{"formula": "LiSrP", "sg": "P-6m2", "case": "Lu substituting for Sr, 1 in 8", "xc": "r2SCANh", "computed widest gap near the Fermi level [eV]": 0.520, "computed gap between filled and empty levels [eV]": 0.335, "net spin moment of the cell [μB]": 1, "largest spin moment on one atom [μB]": 0.071}
{"formula": "trigonal Pd7Cu2", "sg": "No. 162", "xc": "SevenNet-l3i5 (machine-learned potential)", "shear modulus (Hill average) [GPa]": 49.27, "Young's modulus (Hill average) [GPa]": 134.3, "elastic constant C11 [GPa]": 251.8, "elastic constant C12 [GPa]": 129.1, "elastic constant C13 [GPa]": 112.8, "elastic constant C33 [GPa]": 256.8}
{"formula": "triclinic In2Ga2Se5Te", "sg": "No. 1", "case": "neutral indium interstitial (In_{i}), 30 atoms per supercell, pure elements as reference", "xc": "r2SCAN+rVV10", "remark": "doubtful: it includes the strain energy of another functional's geometry", "defect formation energy [eV]": 0.77}
{"formula": "tetragonal Mo2CoNi4Cu", "sg": "No. 123", "xc": "DFT (PBEsol)", "density of states within about 0.4 eV of the Fermi level [states/eV per atom]": 1.435, "spin polarisation near the Fermi level [%]": 16.85, "largest spin moment on one atom [μB]": 0.845}
{"formula": "rhombohedral HfTi2C2", "sg": "No. 166", "xc": "DFT (PBEsol)", "density of states within about 0.2 eV of the Fermi level [states/eV per atom]": 0.536, "shear modulus (Hill average) [GPa]": 68.73, "Young's modulus (Hill average) [GPa]": 180.2, "elastic constant C11 [GPa]": 396.8, "elastic constant C12 [GPa]": 78.48, "elastic constant C13 [GPa]": 56.21}
{"formula": "tetragonal Ti3IrRh2", "sg": "No. 123", "case": "(110) facet, 8.2 Å slab", "xc": "HISS", "remark": "doubtful: it includes the strain energy of another functional's geometry", "surface energy [J/m²]": 2.21}
{"formula": "SiC2N4", "sg": "Pn-3m", "case": "Co substituting for C, 1 in 16", "xc": "PET-OMat-S (machine-learned potential)", "substitution energy [eV]": 4.15}
{"formula": "rhombohedral RuGaF6", "sg": "No. 148", "case": "neutral vacancy on the fluorine sublattice (V_{F}), 32 atoms per supercell, pure elements as reference", "xc": "DFT (PBEsol)", "defect formation energy [eV]": 4.46}
{"formula": "orthorhombic AuCu3In", "sg": "No. 74", "case": "(001) facet, 12.7 Å slab", "xc": "GAM", "remark": "doubtful: it includes the strain energy of another functional's geometry", "surface energy [J/m²]": 1.19}
{"formula": "orthorhombic V3Ru5", "sg": "No. 55", "xc": "MACE-MPA-0 (machine-learned potential)", "bulk modulus [GPa]": 257}
{"formula": "Pd4Bi3", "sg": "I4/mmm", "xc": "MACE-MPA-0 (machine-learned potential)", "bulk modulus [GPa]": 93}
{"formula": "hexagonal TiMo3N4", "sg": "No. 194", "case": "sulfur atom occupying a nitrogen lattice site (S_{N}) (next to 6 Mo), 1/16 substitution", "xc": "DFT (LDA)", "density of states within about 0.4 eV of the Fermi level [states/eV per atom]": 0.499}